r²SCAN predicts that indium replacing silicon at the interface between PtSi(001) and Si(001) (0.84×10¹⁴ per cm²) (remark: an idealized interface; this method failed its lab check) has a relative energy when substituting for Si in the bulk-like region of Si (main interface site = 0) of 1.79 eV, an energy at the substitutional site in the seventh Si atomic layer relative to the main interface site of 1.79 eV, an energy change on moving the impurity from the main interface site to a substitutional site in the third atomic layer of Si of 1.28 eV, an energy change on moving the impurity from the main interface site to a substitutional site in the first silicon atomic layer of 0.22 eV, a ΔE (substituting for Si in PtSi atomic layer 2, relative to the main interface site) of 0.00 eV and a relative energy for Si-site substitution in the fourth PtSi atomic layer (main interface site = 0) of 0.17 eV.
HSE predicts that antimony occupying Ge or Si lattice sites at the interface of germanium on (001)-oriented silicon (1.69×10¹⁴ per cm²) has a relative energy when substituting for Si in the bulk-like region of Si (main interface site = 0) of -0.03 eV, an energy change on moving the impurity from the main interface site to a substitutional site in the third atomic layer of Si of 0.00 eV, an energy change on moving the impurity from the main interface site to a substitutional site in the first silicon atomic layer of 0.03 eV and a relative energy when substituting for Ge in the bulk-like region of Ge (main interface site = 0) of 0.15 eV.
r²SCAN predicts that C-for-Ge substitution at the Al/Ge interface, Al(001) on Ge(001) (1.55×10¹⁴ per cm²) (remark: another sort of site lies lower; an idealized interface; this method failed its lab check) has a ΔE (interface interstitial minus main interface site) of -0.83 eV and a ΔE (interstitial in Al bulk minus main interface site) of -0.20 eV.
HSE predicts that S occupying the Si site at the SiO₂/Si(001) boundary, graded model (1.69×10¹⁴ per cm²) (remark: another sort of site lies lower; energies inside the oxide are probably several eV too high; a lone dopant may differ; an idealized interface; this method failed its lab check) has a relative energy when substituting for Si in the bulk-like region of Si (main interface site = 0) of 1.24 eV, a relative energy (Si site in the 2nd Si atomic layer vs. main interface site) of 0.00 eV, a site preference energy for O substitution in the interface, measured from the main interface site of -1.42 eV and a substitutional impurity energy on the silicon site in the bulk region of SiO₂, referenced to the principal interface site of 8.20 eV.
HSE predicts that NiSi₂(111)/Si(111) interface (type A) with Zr substituted for Ni (1.95×10¹⁴ per cm²) (remark: another sort of site lies lower; an idealized interface; the same calculation in r2SCAN failed its lab check) has a ΔE (interface interstitial minus main interface site) of -0.91 eV, a ΔE (substituting for Ni in NiSi₂ atomic layer 2, relative to the main interface site) of 0.00 eV and a substitutional impurity energy on the nickel site in the bulk region of NiSi₂, referenced to the principal interface site of 0.66 eV.
HSE predicts that Y_Ni at the NiSi(101)/Si(111) interface (1.95×10¹⁴ per cm²) (remark: another sort of site lies lower; a lone dopant may differ; an idealized interface; the same calculation in r2SCAN failed its lab check) has a ΔE (interface interstitial minus main interface site) of -0.43 eV, a ΔE (substituting for Ni in NiSi atomic layer 2, relative to the main interface site) of 0.00 eV and a substitutional impurity energy on the nickel site in the bulk region of NiSi, referenced to the principal interface site of 2.87 eV.
HSE predicts that aluminum occupying Ge or Si lattice sites at the interface of germanium on (110)-oriented silicon (1.59×10¹⁴ per cm²) has a relative energy when substituting for Si in the bulk-like region of Si (main interface site = 0) of 0.59 eV, an energy change on moving the impurity from the main interface site to a substitutional site in the first germanium atomic layer of 0.11 eV, a relative energy (Ge site in the 2nd Ge atomic layer vs. main interface site) of 0.00 eV and a relative energy when substituting for Ge in the bulk-like region of Ge (main interface site = 0) of -0.07 eV.
HSE gives nitrogen replacing silicon at the interface between NiSi₂(001) and Si(001) (1.69×10¹⁴ per cm²) (remark: another sort of site lies lower; a nearly equal site gives another shift; this method puts another site lower; an idealized interface; the same calculation in r2SCAN failed its lab check) an energy change on moving the impurity from the main interface site to a substitutional site in the third atomic layer of Si of 0.00 eV, a ΔE (interface interstitial minus main interface site) of -0.53 eV and an energy change on moving the impurity from the main interface site to a substitutional site in the first silicon atomic layer of -0.06 eV.
HSE gives Se substituting for P at the TiN(001)/InP(001) interface (1.43×10¹⁴ per cm²) (remark: a lone dopant may differ; an idealized interface; the same calculation in r2SCAN failed its lab check on Si and Ge) a substitutional impurity energy on the phosphorus site in the bulk region of InP, referenced to the principal interface site of 1.37 eV, a relative energy ΔE at the substitutional P site in the third atomic layer of InP (main interface site taken as zero) of 0.88 eV and an energy with respect to the main interfacial site when replacing phosphorus in the first atomic layer of InP of 0.00 eV.
HSE predicts that substitutional N on the As or P site at the In₀.₅Ga₀.₅As/InP(001) heterointerface (1.43×10¹⁴ per cm²) has a substitutional impurity energy on the phosphorus site in the bulk region of InP, referenced to the principal interface site of 0.01 eV, a relative energy for P-site substitution in the fourth InP atomic layer (main interface site = 0) of 0.00 eV, a ΔE (substituting for P in InP atomic layer 2, relative to the main interface site) of 0.01 eV and a substitutional impurity energy on the arsenic site in the bulk region of In₀.₅Ga₀.₅As, referenced to the principal interface site of 0.09 eV.
r²SCAN gives substitutional Mg on Ge or Si sites at the Ge/Si₀.₂₅Ge₀.₇₅(001) interface (1.59×10¹⁴ per cm²) (remark: the alloy is an ordered stand-in) an energy change on moving the impurity from the main interface site to a substitutional site in the first germanium atomic layer of 0.02 eV, a relative energy (Ge site in the 2nd Ge atomic layer vs. main interface site) of 0.00 eV and a relative energy when substituting for Ge in the bulk-like region of Ge (main interface site = 0) of -0.02 eV.
r²SCAN gives substitutional Be on the Ga or In site at the In₀.₅Ga₀.₅P/GaAs(001) heterointerface (1.56×10¹⁴ per cm²) a substitutional impurity energy on the gallium site in the bulk region of GaAs, referenced to the principal interface site of 0.02 eV, a ΔE vs. main interface site (Ga site, GaAs atomic layer 8) of 0.02 eV, a relative energy for Ga-site substitution in the fourth GaAs atomic layer (main interface site = 0) of 0.01 eV, a ΔE (substituting for Ga in GaAs atomic layer 2, relative to the main interface site) of 0.00 eV, an energy with respect to the main interfacial site when replacing gallium in the first atomic layer of In₀.₅Ga₀.₅P of 0.02 eV and a substitutional impurity energy on the indium site in the bulk region of In₀.₅Ga₀.₅P, referenced to the principal interface site of 0.26 eV.
r²SCAN gives substitutional In on the Ge or Si site at the SiO₂/Si₀.₅Ge₀.₅(001) heterointerface (1.62×10¹⁴ per cm²) (remark: energies inside the insulator are largely the cost of charging the slab; an idealized interface; this method failed its lab check) an energy with respect to the main interfacial site when replacing silicon in the first atomic layer of Si₀.₅Ge₀.₅ of 1.09 eV, a substitutional impurity energy on the silicon site in the bulk region of SiO₂, referenced to the principal interface site of 5.64 eV and an interstitial site energy in the bulk-like region of SiO₂, referenced to the main interfacial site of 1.67 eV.
HSE predicts that interstitially incorporated Ni at the SiO₂/Si(001) boundary, abrupt interface structure (1.69×10¹⁴ per cm²) (remark: energies inside the oxide are probably several eV too high; an idealized interface; this method failed its lab check) has a ΔE (interstitial in Si bulk minus main interface site) of 0.08 eV, a ΔE (interface interstitial minus main interface site) of 0.00 eV and an interstitial site energy in the bulk-like region of SiO₂, referenced to the main interfacial site of 2.73 eV.
HSE gives interstitial O at the Si/Si₀.₇₅Ge₀.₂₅(001) interface (1.66×10¹⁴ per cm²) (remark: the alloy is an ordered stand-in; a nearly equal site gives another shift) an interstitial site energy in the bulk-like region of Si₀.₇₅Ge₀.₂₅, referenced to the main interfacial site of -0.01 eV, a ΔE (interface interstitial minus main interface site) of 0.00 eV and a ΔE (interstitial in Si bulk minus main interface site) of 0.03 eV.
r²SCAN gives Co in place of Ti at the interface of C54-TiSi2(111) on Si(001) (1.12×10¹⁴ per cm²) (remark: an idealized interface; this method failed its lab check) a ΔE (interstitial in Si bulk minus main interface site) of 2.48 eV, an energy change on moving the impurity from the main interface site to a substitutional site in the first silicon atomic layer of 0.02 eV, an E(X_Ti, second atomic layer, C54-TiSi₂) − E(main interface site) of 0.00 eV, a relative energy of the substitutional impurity on the Ti site in the third atomic layer of C54-TiSi₂, referenced to the main interface site of 0.48 eV and an energy difference between X_Ti in bulk TiSi₂ (C54) and the impurity at the main interface site (bulk minus interface) of 1.46 eV.